Pd [Fm-3m], interstitial C, most stable site, C next to 6 Pd, C taken from diamond by r2SCAN+rVV10 on rescaled r2SCAN geometries (remark: the same calculation in r2SCAN missed its lab check on heats of solution; run without spin, though r2SCAN would give the crystal moments) → solution energy without ZPE correction 0.42 eV
added calcium atom in sp²-hybridized amorphous BN, charge state +2, E$_F$ at midgap, averaged over the lowest-energy site of each cell by HSE06 on r2SCAN geometries (remark: not checked against measurements; the glass is a bond-switching model; the glass settled further in some cells; this method may prefer other sites) → solution energy with a gas-phase Ca atom as reference -3.71 eV
CuAl2 [I4/mcm], interstitial C, most stable site, C next to 4 Al, C taken from diamond by r2SCAN+rVV10 on rescaled r2SCAN geometries (remark: not checked against measurements) → solution energy without ZPE correction 1.15 eV
TiB$_2$ (titanium diboride) [P6/mmm, no. 191], Al$_{\mathrm{Ti}}$ defect, chemical potentials bounded by the elemental phases or spontaneous vacancy formation, competing compounds not considered by r2SCAN (remark: not checked against measurements; may not be converged with the cell's size) → defect formation energy of dissolved Al, Ti-rich chemical potentials, bulk Al reference 3.44 eV, defect formation energy of dissolved Al, B-rich chemical potentials, bulk Al reference 0.07 eV
VN (vanadium nitride) [P-6m2, no. 187], Ru$_{\mathrm{V}}$ defect, chemical potentials bounded by the elemental phases or spontaneous vacancy formation, competing compounds not considered by PBEsol on r2SCAN geometries (remark: not checked against measurements) → defect formation energy of dissolved Ru, V-rich chemical potentials, bulk Ru reference 3.45 eV, defect formation energy of dissolved Ru, N-rich chemical potentials, bulk Ru reference 0.69 eV
TiSi2 [Fddd], In on Si's site, rich limits set by the pure elements or spontaneous vacancies, ignoring other compounds by RPBE on r2SCAN geometries (remark: not checked against measurements) → defect formation energy of dissolved In, Ti-rich chemical potentials, bulk In reference 1.11 eV, defect formation energy of dissolved In, Si-rich chemical potentials, bulk In reference 1.89 eV
excess Ba atom in non-crystalline Al$_2$O$_3$, charge state +2, E$_F$ at midgap, averaged over the lowest-energy site of each cell by HSE06 on r2SCAN geometries (remark: not checked against measurements; a learned potential made the glass; the glass settled further in some cells) → solution energy with a gas-phase Ba atom as reference -4.55 eV
Al$_3$Sc (scandium trialuminide) [Pm-3m, no. 221], O$_{\mathrm{i}}$ defect, lowest-energy site, O coordinated by 3 Al and 1 Sc, relative to gas-phase O$_2$ by RPBE on rescaled r2SCAN geometries (remark: not checked against measurements) → solution energy without ZPE correction -2.50 eV, solution energy including r2SCAN zero-point energy -2.46 eV
HfN (hafnium nitride) [Fm-3m, no. 225], Na$_{\mathrm{i}}$ defect by r2SCAN (remark: not checked against measurements) → dissolution energy of Na, referenced to bulk Na 9.65 eV
one extra Al atom in 7% F fluorosilicate glass (SiOF), charge state +3, E$_F$ at midgap, averaged over the lowest-energy site of each cell by r2SCAN (remark: not checked against measurements; the glass is a bond-switching model) → dissolution energy relative to bulk Al 4.38 eV, solution energy with a gas-phase Al atom as reference 0.79 eV
excess Ba atom in non-crystalline SiO$_2$, charge state +2, E$_F$ at midgap, averaged over the lowest-energy site of each cell by r2SCAN+rVV10 on r2SCAN geometries (remark: not checked against measurements; a learned potential made the glass) → dissolution energy relative to bulk Ba -3.27 eV, solution energy with a gas-phase Ba atom as reference -5.46 eV
ZrB2 [P6/mmm], Mo on Zr's site by PBEsol on r2SCAN geometries (remark: not checked against measurements; may not be converged with the cell's size) → dissolution energy of Mo with elemental bulk Mo and Zr as reference states 2.39 eV
excess Y atom in non-crystalline WN, inserted into the largest voids, then relaxed, average over sites by RPBE on r2SCAN geometries (remark: not checked against measurements; a learned potential made the glass; the glass settled further at some sites) → dissolution energy relative to bulk Y -2.27 eV
extra Ru atom in porous organosilicate glass (SiCOH) with two methyl groups to three Si, q = 0, ensemble mean over amorphous models, lowest-energy site in each by DD-PBE0 on r2SCAN geometries (remark: not checked against measurements; the glass is a bond-switching model) → solution energy with a gas-phase Ru atom as reference -0.06 eV
excess Ru atom in non-crystalline Y$_2$Si$_2$O$_7$, charge state +2, E$_F$ at midgap, averaged over the lowest-energy site of each cell by r2SCAN (remark: not checked against measurements; a learned potential made the glass) → dissolution energy relative to bulk Ru 3.26 eV, solution energy with a gas-phase Ru atom as reference -3.01 eV
TiC (titanium carbide) [Fm-3m, no. 225], Si$_{\mathrm{i}}$ defect by optB86b-vdW on r2SCAN geometries (remark: not checked against measurements) → dissolution energy of Si, referenced to bulk Si 5.32 eV